alpha-sodium metavanadate, (001)-oriented surface, 11.2 Å slab | DFT (LDA) | electron affinity (EA) 4.3 eV